LaCoIr in C2/m, no. 12 was studied in r2SCAN meta-GGA, where its rigidity modulus equals 38.4 GPa, its Young's modulus equals 105 GPa, its Poisson ratio (ν) equals 0.36, its ρ_calc equals 11.9 g cm⁻³, its bulk modulus −V(∂P/∂V) equals 126 GPa and its Ranganathan–Ostoja-Starzewski anisotropy index equals 0.75.
Within r2SCAN meta-GGA, Ag8ZnAl2 in C2/m, no. 12 is found to have a rigidity modulus of 29.9 GPa, a Young's modulus of 82.2 GPa, a Poisson ratio (ν) of 0.37, a ρ_calc of 8.97 g cm⁻³, a bulk modulus −V(∂P/∂V) of 107 GPa and a Ranganathan–Ostoja-Starzewski anisotropy index of 3.4.
LaRh2Zn9 in I41/amd was studied in r2SCAN meta-GGA, where its rigidity modulus equals 39.6 GPa, its Young's modulus equals 106 GPa, its Poisson ratio (ν) equals 0.33, its ρ_calc equals 8.17 g cm⁻³, its bulk modulus −V(∂P/∂V) equals 107 GPa and its Ranganathan–Ostoja-Starzewski anisotropy index equals 0.28.
Within r2SCAN meta-GGA, Fe4Co8AlSi3 in R-3m, no. 166 is found to have a rigidity modulus of 124 GPa, a Young's modulus of 314 GPa, a Poisson ratio (ν) of 0.27, a ρ_calc of 7.57 g cm⁻³, a bulk modulus −V(∂P/∂V) of 226 GPa and a Ranganathan–Ostoja-Starzewski anisotropy index of 0.54.
NaBaVF6 in P312, no. 149 was studied in r2SCAN+U, where its rigidity modulus equals 18.6 GPa, its Young's modulus equals 49.9 GPa, its Poisson ratio (ν) equals 0.34, its ρ_calc equals 3.66 g cm⁻³, its bulk modulus −V(∂P/∂V) equals 51.6 GPa and its Ranganathan–Ostoja-Starzewski anisotropy index equals 1.9.
Mg2Ag5 in C2/c, no. 15 was studied in r2SCAN meta-GGA, where its rigidity modulus equals 26.5 GPa, its Young's modulus equals 71.8 GPa, its Poisson ratio (ν) equals 0.36, its ρ_calc equals 7.93 g cm⁻³, its bulk modulus −V(∂P/∂V) equals 84.1 GPa and its Ranganathan–Ostoja-Starzewski anisotropy index equals 0.98.
Within r2SCAN+U, Ba2FeHfO6 in Fm-3m, no. 225 is found to have a rigidity modulus of 74.1 GPa, a Young's modulus of 191 GPa, a Poisson ratio (ν) of 0.29, a ρ_calc of 7.47 g cm⁻³, a bulk modulus −V(∂P/∂V) of 153 GPa and a Ranganathan–Ostoja-Starzewski anisotropy index of 0.90.
Within r2SCAN meta-GGA, URh2Ge2 in P4/nmm, no. 129 is found to have a rigidity modulus of 44.2 GPa, a Young's modulus of 121 GPa, a Poisson ratio (ν) of 0.37, a ρ_calc of 11 g cm⁻³, a bulk modulus −V(∂P/∂V) of 152 GPa and a Ranganathan–Ostoja-Starzewski anisotropy index of 0.18.
Within r2SCAN meta-GGA, La3Co7Zn2 in R-3m, no. 166 is found to have a rigidity modulus of 23.2 GPa, a Young's modulus of 64.2 GPa, a Poisson ratio (ν) of 0.38, a ρ_calc of 8.08 g cm⁻³, a bulk modulus −V(∂P/∂V) of 89.3 GPa and a Ranganathan–Ostoja-Starzewski anisotropy index of 3.5.
BaCoIrP2 in I-4m2, no. 119 was studied in r2SCAN meta-GGA, where its rigidity modulus equals 60.1 GPa, its Young's modulus equals 151 GPa, its Poisson ratio (ν) equals 0.26, its ρ_calc equals 7.95 g cm⁻³, its bulk modulus −V(∂P/∂V) equals 100 GPa and its Ranganathan–Ostoja-Starzewski anisotropy index equals 0.47.
MoCoGa in F-43m, no. 216 was studied in r2SCAN meta-GGA, where its rigidity modulus equals 98.0 GPa, its Young's modulus equals 253 GPa, its Poisson ratio (ν) equals 0.29, its ρ_calc equals 8.58 g cm⁻³, its bulk modulus −V(∂P/∂V) equals 202 GPa and its Ranganathan–Ostoja-Starzewski anisotropy index equals 0.00.
Within r2SCAN meta-GGA, Ni2Cu3Zn2 in P-1 is found to have a rigidity modulus of 56.6 GPa, a Young's modulus of 152 GPa, a Poisson ratio (ν) of 0.35, a ρ_calc of 9.00 g cm⁻³, a bulk modulus −V(∂P/∂V) of 164 GPa and a Ranganathan–Ostoja-Starzewski anisotropy index of 2.1.